{"compound": "Y3Te3S", "space_group": "I4132", "method": "r2SCAN meta-GGA", "volume [Å^3/atom]": 29.9}
{"compound": "Sc5GeS4", "space_group": "I4/m, #87", "method": "r2SCAN meta-GGA", "formation energy from the elements [eV/atom]": -1.91}
{"compound": "GeSb2Se4", "space_group": "R3m, #160", "method": "r2SCAN+rVV10", "formation energy from the elements [eV/atom]": -0.23}
{"compound": "Pt2Cu", "space_group": "Pnma", "system": "(001) surface", "method": "r2SCAN meta-GGA", "WF [eV]": 5.36}
{"compound": "Ag2GeTe2Se", "space_group": "Cc, #9", "method": "r2SCAN meta-GGA", "ρ [g cm⁻³]": 6.14, "decomposition energy ΔE_d (compound minus competing phases) [meV per atom]": 19, "cohesive energy [eV/atom]": 2.91}
{"compound": "Zr3Mn4Ge4", "space_group": "Immm", "method": "r2SCAN meta-GGA", "principal plasma energy ratio ħω_p,mid/ħω_p,max": 0.85, "flat-surface solar absorptance [%]": 48, "light transmittance τ_v of a layer of thickness 10 nm under daylight illumination [%]": 26, "localised surface plasmon Q factor (−ε_1/ε_2) for 633 nm light": 0.00, "optical reflectivity at a wavelength of 633 nm [%]": 49, "633 nm reflectivity contrast between light polarizations [points]": 6}
{"compound": "ZnLa3O", "space_group": "Cmcm, #63", "method": "r2SCAN meta-GGA", "ρ [g cm⁻³]": 6.57, "cohesive energy [eV/atom]": 4.55, "total density of states (TDOS) at E_F [per eV per atom]": 0.691}
{"compound": "hafnium lead carbide MAX phase (10-10)", "method": "r2SCAN meta-GGA", "WF [eV]": 3.64}